DFT results

Task: estimate the r2SCAN meta-GGA result for Hf2FeAl3 [P4_332, cubic].
Answer: decomposition energy ΔEd (compound minus competing phases) -27 meV per atom and DOS(EF) 0.56 per eV per atom

Q: What does r2SCAN meta-GGA give for Cr5C2Se [Cmmm, orthorhombic]?
A: The decomposition energy ΔEd (compound minus competing phases) is 125 meV per atom and the DOS(EF) is 0.44 per eV per atom.